Simulation summary

Task: estimate the DFT-r2SCAN result for TiMoNbO6 (space group P-31c, trigonal) (remark: not the ground state).
Answer: formation energy -2.7 eV/atom

Q: What does DFT-r2SCAN give for SnGe (space group P6_3mc, hexagonal)?
A: The density is 5.530 g/cm³, the mean distance to the nearest neighbour is 2.649 Å, the lattice constant a is 4.317 Å, the lattice constant c is 7.119 Å and the shortest distance from Sn to another atom is 2.649 Å.

Task: estimate the DFT-r2SCAN result for Ti3Au (space group Pm-3m, cubic) (lattice parameters set to Ti3Cu values).
Answer: mean distance to the nearest neighbour 2.802 Å and mean distance from the Au site to its 12 nearest neighbours 2.802 Å

Task: estimate the DFT-PBEsol result for CrTi2HfN4 (space group Cmmm, orthorhombic).
Answer: formation energy -1.6 eV/atom

Task: estimate the r2SCAN+rVV10 result for C9H11NO3 (space group P1, triclinic).
Answer: formation energy -0.3 eV/atom

Task: estimate the PET-OMat-S+D3(BJ) (machine-learned potential) result for TiGeO4 (space group I4_1/amd, tetragonal).
Answer: elastic constant C44 76.29 GPa, Poisson's ratio (Hill average) 0.349, longitudinal speed of sound in a polycrystal 7.932 km/s, transverse speed of sound in a polycrystal 3.820 km/s and elastic Debye temperature 581.7 K

Task: estimate the MACE-MPA-0 (machine-learned potential) result for NaHgN3O6 (space group R3).
Answer: elastic constant C44 4.88 GPa, Poisson's ratio (Hill average) 0.402, longitudinal speed of sound in a polycrystal 2.334 km/s, transverse speed of sound in a polycrystal 0.944 km/s and elastic Debye temperature 125.4 K

Q: What does DFT-r2SCAN give for Y2Si2Se7 (space group C2/m, monoclinic)?
A: The computed smallest direct gap is 1.404 eV.

Q: What does DFT-HSE06 give for In6Al3GaP10 (space group Pm, monoclinic)?
A: The lattice constant a is 7.009 Å, the lattice constant b is 4.048 Å, the lattice constant c is 16.72 Å, the density is 4.062 g/cm³, the mean distance to the nearest neighbour is 2.436 Å and the β of the conventional cell is 98.03 °.

Q: What does DFT-PBEsol give for Pb3Bi4 (space group P-43m, cubic) (P = 2 GPa)?
A: The volume is 36 Å³/atom.

Q: What does rev-vdW-DF2 give for Sn3HfSSe7 (space group Cm, monoclinic)?
A: The volume is 26 Å³/atom.

Q: What does DFT-HSE06 give for ZnCdSe4 (space group P2_1/c, monoclinic)?
A: The computed band gap is 1.6 eV.

Task: estimate the SCAN result for SiPb (space group I-4m2, tetragonal).
Answer: formation energy 0.6 eV/atom

Q: What does PET-OMat-S (machine-learned potential) give for Ti3TaMn4 (space group Fmmm)?
A: The volume is 14 Å³/atom.

Task: estimate the DFT-HSE06 result for MgCd2Zn2O5 (space group P1) (-1% biaxial strain in the (001) plane).
Answer: computed smallest direct gap 1.950 eV

Q: What does OFR2 give for MnAu9Co2 (space group P4/mmm)?
A: The density of states within about 0.4 eV of the Fermi level is 0.710 states/eV per atom, the spin polarisation near the Fermi level is -63.80 % and the largest spin moment on one atom is 4.161 μB.

Q: What does PET-OMat-S (machine-learned potential) give for Zr4GaSiC2 (space group P-6m2, hexagonal)?
A: The formation energy is -0.8 eV/atom.

Task: estimate the DFT-HSE06 result for InGa4AlSb6 (space group Pmm2, orthorhombic).
Answer: volume 30 Å³/atom

Task: estimate the LDA+U result for Ce2O2Cl5 (space group Cmmm, orthorhombic).
Answer: volume 25 Å³/atom

Task: estimate the r2SCAN+rVV10 result for BiGaAs2 (space group R3m).
Answer: formation energy 0.0 eV/atom

Task: estimate the PET-MAD-S 1.6 (machine-learned potential) result for FrK2Ag3Sb2 (space group R-3m, rhombohedral) (lattice parameters set to FrRb2Ag3Sb2 values).
Answer: elastic constant C44 12.34 GPa, Poisson's ratio (Hill average) 0.265, longitudinal speed of sound in a polycrystal 2.293 km/s, transverse speed of sound in a polycrystal 1.297 km/s and elastic Debye temperature 130.5 K

Q: What does DFT-PBEsol give for Fe2IrRh3Pt3 (space group Cm, monoclinic) (+1% biaxial strain parallel to (010)) (remark: not the ground state)?
A: The volume is 14 Å³/atom.

Task: estimate the BEEF-vdW result for W2Au10Zn3Pd (space group Amm2) (-1.5% biaxial strain in the (001) plane, other dimensions held).
Answer: computed band gap 0.0 eV

Q: What does HSE12s give for TeP2O6F2 (space group P-3, trigonal) (+1% biaxial strain parallel to (0001))?
A: The computed band gap is 5.2 eV.

Task: estimate the DFT-PBEsol result for stannite copper cadmium germanium selenide.
Answer: volume 23 Å³/atom

Q: What does N12 give for CoCu3Pt4 (space group P4/mmm, tetragonal) (lattice parameters set to CoCu3Al4 values)?
A: The density of states within about 0.2 eV of the Fermi level is 0.887 states/eV per atom, the spin polarisation near the Fermi level is -45.67 % and the largest spin moment on one atom is 1.854 μB.

Task: estimate the SOGGA result for Li2MnZrSe4 (space group P2/m, monoclinic) (spin-restricted) (remark: doubtful: it includes the strain energy of another functional's geometry).
Answer: energy relative to the ferromagnetic start 983.7 meV per Mn atom

Task: estimate the PET-OMat-S (machine-learned potential) result for NbAs (niobium arsenide) (space group I4_1md, tetragonal) (ε_[110] = -1.5%, uniaxial).
Answer: energy relative to the unstrained cell 4.005 meV/atom and uniaxial stress, positive in tension -4.746 GPa

Task: estimate the TM result for Sc4InY2N7 (space group R-3m, rhombohedral) (P = 4.5 GPa).
Answer: computed smallest direct gap 0.993 eV

Task: estimate the HSE06+D3(BJ) result for SbPTe (space group P4/nmm, tetragonal).
Answer: formation energy 0.3 eV/atom

Task: estimate the DFT-r2SCAN result for LaAu2SbAs (space group P4/nmm, tetragonal).
Answer: volume 24 Å³/atom

Q: What does DFT-PBEsol give for Rb2UBr6 (space group Fm-3m, cubic) (+3% biaxial strain parallel to (001))?
A: The density is 4.505 g/cm³, the mean distance to the nearest neighbour is 2.987 Å, the shortest distance from Rb to its first shell of neighbours is 3.832 Å, the longest distance from Rb to its first shell of neighbours is 3.952 Å and the strain normal to the (001) plane is -3.299 %.